[vdW-DF2] monoclinic V2Se3SH2 (Pm): enthalpy of formation = -0.45 eV/atom
[optPBE-vdW] monoclinic SnTe5 (P2/m) (remark: doubtful: it includes the strain energy of another functional's geometry): enthalpy of formation = -0.04 eV/atom